Calculated properties

According to DFT (LDA), CoFeMoSi in F$\bar{4}$3m, no. 216 has a density of states within about 0.2 eV of the Fermi level of 1.027 states/eV per atom, a mean Fermi velocity of 2.208 10⁵ m/s, a spin polarisation near the Fermi level of -2.68 % and a largest spin moment on one atom of 1.151 μB.